Q: What does transition-state theory on rev-vdW-DF2//r2SCAN+rVV10 give for the reaction Si3H8(g) → Si2H5* + SiH3* (dissociative adsorption; Si2H5 goes to the Ge atom and SiH3 to the Si atom) at the two atoms of one dimer (bare Si and bare Ge) on Si(001)-(2×1):H surface, apart from the reacting sites (2.36 nm² cell) (remark: r2SCAN+rVV10 missed its lab check on barriers)?
A: The log10 k (s⁻¹) for barrier crossing from the adsorbed state, 800 °C is 10.6 and the log10 k (s⁻¹) for barrier crossing from the adsorbed state, 1000 °C is 10.9.

Q: What does transition-state theory on optB88-vdW//r2SCAN+rVV10 give for the reaction MoCl5 → MoCl4* + Cl* at a full inhibitor layer of benzotriazole (bound by benzotriazole + OH* → C6H4N3* + H2O; 3.6 per nm²), less one molecule per cell, on non-crystalline Al₂O₃ with 7.2 surface OH groups per square nanometer (1.11 nm² cell, gas at 10 Pa) (remark: not checked against measurements; an unconfirmed saddle; one patch of a glass that a learned potential made; the slab has a lower form; with estimated vibrations)?
A: The Arrhenius activation energy referenced to the adsorbed state at 400 °C is 1.05 eV, the decadic logarithm of the rate coefficient in s⁻¹ for reaction out of the adsorbed state at 400 °C is 5.3 and the log10 of the forward turnover frequency in s⁻¹ at 400 °C, neglecting the reverse reaction is 2.4.

Q: What does LAK on r2SCAN geometries give for an O atom (bonded to 2 In and 1 Ga; to 3 In and 1 Ga without the defect; 2.74 Å from the defect) at interstitial H (charge -1; as H on metal; nearest metals Zn at 1.9 Å, In at 1.9 Å, Ga at 2.6 Å, In at 2.8 Å and Zn at 2.8 Å) in amorphous mixed oxide of indium, gallium and zinc in the atomic proportions 1:3:2 (remark: such values missed their lab check; a learned potential made the glass; usually not the lowest form at this charge; includes a lasting rearrangement of the glass)?
A: The nuclear quadrupole coupling constant C_Q of ¹⁷O is 3.81 MHz.

Q: What does r2SCAN give for Al-doped Σ13 (431)[1̄11] symmetric tilt grain boundary in bcc Mo (substituting for Mo 1.7 Å from the boundary plane, one solute atom per 1.01 nm²) (remark: this method missed its lab check)?
A: The energy of the segregated solute minus that of the solute on a substitutional site in bulk Mo is 0.07 eV.

Task: estimate the r2SCAN result for N at 7 atoms per nm² sandwiched by MnP-type NiSi(010) on either side (listed from the bottom up, close-packed rows parallel) (remark: an idealized interface).
Answer: q_Bader(N), interlayer average -2.30 e, d_min(N-Si) 1.76 Å and d_min(N-Ni) 2.19 Å

Q: What does LAK on r2SCAN geometries give for an O atom (bonded to 2 Ga and 1 Zn; 2.83 Å from the defect) at interstitial H (charge +1; as a hydroxyl; nearest metals Ga at 2.4 Å, In at 2.5 Å, Zn at 2.8 Å, Ga at 2.9 Å and In at 3.4 Å) in amorphous mixed oxide of indium, gallium and zinc in the atomic proportions 2:2:1 (remark: such values missed their lab check; a learned potential made the glass)?
A: The nuclear quadrupole coupling constant C_Q of ¹⁷O is 3.51 MHz.

Q: What does HSE06 on r2SCAN geometries give for an O atom (bonded to 2 In and 1 Zn; 3.01 Å from the defect) at interstitial H (charge -1; as H on metal; nearest metals Zn at 1.6 Å, Zn at 1.7 Å, In at 3.3 Å, Zn at 3.4 Å and Zn at 3.4 Å) in low-density amorphous InGaZnO₄ (5.24 g/cm³) (remark: such values missed their lab check; a learned potential made the glass; usually not the lowest form at this charge)?
A: The nuclear quadrupole coupling constant C_Q of ¹⁷O is 5.05 MHz.

Q: What does r2SCAN+rVV10 give for the reaction SiCl2(g) → SiCl2* (addition to dangling bonds; one Si atom bonds to the bare site) at a bare Si atom on otherwise H-passivated 4H-SiC(0001) (a neighbouring Si bears H, 0.98 nm² cell)?
A: The difference in zero-point energy between the product and the separated reactants (product minus reactants) is 0.05 eV.

Task: estimate the ωB97M-V/C-PCM//B3LYP-D4 result for HF-promoted aqueous hydrolysis of the Si–H bond in a Si(SiH₃)₃-H cluster representing silicon (3 further explicit waters, etchant at 1 mol/L, an alternative to the lowest path found, direct path with no adduct) (remark: this method missed its lab check).
Answer: free energy of activation ΔG_act (25 °C, max. rise from reactants or any prior minimum) 157.0 kJ mol⁻¹

Task: estimate the transition-state theory on HSE06-D3(BJ)//r2SCAN+rVV10 result for the reaction Si2H6(g) → Si2H5* + H* (dissociative adsorption; Si2H5 goes to the Ge rest atom and H to the Ge adatom) at an adatom and the nearest rest atom (bare Ge and bare Ge) on clean Ge(111)-(2×2) with adatoms (1.66 nm² cell) (remark: r2SCAN+rVV10 missed its lab check on barriers; a lower path may exist).
Answer: log10(rate/s⁻¹) per free site from the gas at 1 Torr, 300 °C -0.6, log10(rate/s⁻¹) per free site from the gas at 1 Torr, 400 °C -0.2, log10(rate/s⁻¹) per free site from the gas at 1 Torr, 500 °C 0.0, log10 k (s⁻¹) for barrier crossing from the adsorbed state, 300 °C 4.6, log10 k (s⁻¹) for barrier crossing from the adsorbed state, 400 °C 5.5 and log10 k (s⁻¹) for barrier crossing from the adsorbed state, 500 °C 6.2

Q: What does RPBE//rev-vdW-DF2 give for dissociative splitting of N₂(ads) to 2 N(ads) over Al-terminated Al₃Ta (110) (remark: not checked against measurements)?
A: The reaction energy at infinite separation of the adsorbed species is -1.49 eV.

Q: What does transition-state theory with Eckart tunneling on CCSD(T)//ωB97X-D3(BJ) give for the homogeneous gas-phase protolytic reaction between Ni(CH₂CHCH₂)₂ and HCl producing Ni(CH₂CHCH₂)Cl and CH₃CHCH₂ (remark: the same calculation in ωB97M-V missed its lab check on rates; a large T1 diagnostic; its basis overbinds saddles with such heavy atoms, so the barrier is probably too low)?
A: The log₁₀ of the rate coefficient in cm³ molecule⁻¹ s⁻¹ at 100 °C in the high-pressure limit is -17.8, the log₁₀ of the rate coefficient in cm³ molecule⁻¹ s⁻¹ at 200 °C in the high-pressure limit is -16.8, the log₁₀ of the rate coefficient in cm³ molecule⁻¹ s⁻¹ at 300 °C in the high-pressure limit is -16.1 and the log₁₀ of the rate coefficient in cm³ molecule⁻¹ s⁻¹ at 400 °C in the high-pressure limit is -15.6.

Q: What does rev-vdW-DF2 give for an adsorbate layer of N(CH₃)₂ on RuAl(100) with Al termination (1.07 nm² cell)?
A: The eΦ at an adsorbate coverage of 6.5 per nm² is 3.84 eV and the layer-averaged Bader charge of the adsorbates at a surface density of 6.5 nm⁻² is -0.81 e.

Q: What does r2SCAN-D4//ωB97X-D3(BJ) give for the gas-phase ion-pair formation e⁻ + Fe(CO)2(NO)2 → Fe(CO)(NO)2⁻ + CO⁺ + e⁻ (remark: not checked against measurements)?
A: The thermochemical onset at 0 K is 13.82 eV.

Task: estimate the rev-vdW-DF2 on r2SCAN+rVV10 geometries result for one Cl2 molecule in densified amorphous SiO2 (at one cell's bottleneck, in a ring of 10 Si and 10 O atoms, centred 2.14 Å from the nearest atom of the undisturbed glass, closest contact Cl to O 2.39 Å) (remark: not checked against measurements; the glass is a bond-switching model; for the intact gas, which may also react with the glass).
Answer: percolation barrier for permeation through the glass, measured from the free gas 3.05 eV and bottleneck energy of the easiest diffusion path through the glass, relative to the most stable site 2.99 eV

Task: estimate the r2SCAN+rVV10//rev-vdW-DF2 result for the decomposition of chemisorbed or physisorbed Al(CH₂CHCH₂)I₂ to surface-bound Al(CH₂CHCH₂)I and I on Al/Ir-terminated IrAl(110) (remark: this method puts whole depositions too far uphill).
Answer: reaction energy at infinite separation of the adsorbed species -0.11 eV